{"compound": "Ru(C5H5)2 in the solid state", "system": "molecular solid, orthorhombic Pnma, 4 formula units per unit cell", "method": "rev-vdW-DF2", "crystal density [g/cm³]": 1.970, "minimum cell length [Å]": 6.962, "second-largest lattice constant [Å]": 8.770, "greatest of the three unit-cell edge lengths [Å]": 12.770, "lowest optical phonon frequency at Γ [cm-1]": 25}
{"compound": "ZrN", "space_group": "Fm-3m", "system": "randomly placed H atoms on N sites, 12.0 per 100 lattice sites, or 24% of the N sites", "method": "PBEsol", "calculated density [g/cm³]": 7.18, "ΔV/V0 vs. the defect-free crystal with equal site count (uncertainty ≥ 0.5 percentage points) [%]": 0.0}
{"compound": "RhAl", "space_group": "#221", "system": "vacancies created by randomly removing Rh atoms, 11.8 defects per 100 lattice sites, i.e. 24% of the Rh sublattice", "method": "PBEsol", "calculated density [g/cm³]": 6.88, "ΔV/V0 vs. the defect-free crystal with equal site count (uncertainty ≥ 0.5 percentage points) [%]": -2.8}
{"compound": "TiC", "space_group": "#225", "system": "hydrogen atoms randomly occupying carbon lattice sites, 2.9 defects per 100 lattice sites, i.e. 6% of the C sublattice", "method": "PBEsol", "calculated density [g/cm³]": 4.95, "ΔV/V0 vs. the defect-free crystal with equal site count (uncertainty ≥ 0.5 percentage points) [%]": 0.1}
{"compound": "HfN", "space_group": "Fm-3m", "system": "randomly placed Al atoms on Hf sites, 2.9 per 100 lattice sites, or 6% of the Hf sites", "method": "PBEsol", "calculated density [g/cm³]": 13.6, "ΔV/V0 vs. the defect-free crystal with equal site count (uncertainty ≥ 0.5 percentage points) [%]": -1.2}
{"compound": "polar o-Hf0.5Zr0.5O2 with 3.12% of the cations replaced by Ca and 1.56% of the O sites left vacant as compensation", "system": "(111) thin film under +3% biaxial strain, one quasirandom Zr16Hf15CaO63 supercell", "method": "r2SCAN+rVV10", "theoretical density [g/cm³]": 7.742, "effective phonon frequency of the polar modes [cm-1]": 264}
{"compound": "tetragonal (P42/nmc) Hf0.5Zr0.5O2 with Fe on 6.25% of the cation sites and compensating vacancies on 1.56% of the O sites", "system": "stress-free, one quasi-random Hf15Zr15Fe2O63 cell", "method": "r2SCAN+rVV10", "theoretical density [g/cm³]": 8.066}
{"compound": "Al0.75Sc0.25N (wurtzite), La content 16.7% of cation sites", "system": "(0001) thin film under -1% biaxial strain, one quasirandom Al28Sc12La8N48 supercell", "method": "r2SCAN+rVV10", "theoretical density [g/cm³]": 4.215, "effective IR-active phonon frequency for E ⊥ c [cm-1]": 489, "effective frequency of polar phonons polarised along c [cm-1]": 428}
{"compound": "monoclinic HfO2 (P21/c) alloyed with In and Ta at 6.25% and 6.25% of the metal sites, respectively", "system": "stress-free, Hf28In2Ta2O64 SQS supercell, one configuration", "method": "r2SCAN+rVV10", "theoretical density [g/cm³]": 10.032, "effective phonon frequency of the polar modes [cm-1]": 341}
{"compound": "Ta", "space_group": "#229", "system": "C atoms randomly occupying interstitial sites, defect-to-lattice-site ratio 6.0:100", "method": "PBEsol", "calculated density [g/cm³]": 16.7, "ΔV/V0 vs. the defect-free crystal with equal site count (uncertainty ≥ 0.5 percentage points) [%]": 2.8}
{"compound": "CoSi2", "space_group": "#225", "system": "O atoms randomly occupying interstitial sites, defect-to-lattice-site ratio 2.9:100", "method": "PBEsol", "calculated density [g/cm³]": 5.04, "ΔV/V0 vs. the defect-free crystal with equal site count (uncertainty ≥ 0.5 percentage points) [%]": 2.2}
{"compound": "polar o-HfO2 with 18.8% of the cations replaced by La and 4.69% of the O sites left vacant as compensation", "system": "stress-free, Hf26La6O61 SQS supercell, one configuration", "method": "r2SCAN+rVV10", "remark": "the polar phase is strongly distorted", "theoretical density [g/cm³]": 9.521, "effective phonon frequency of the polar modes [cm-1]": 274}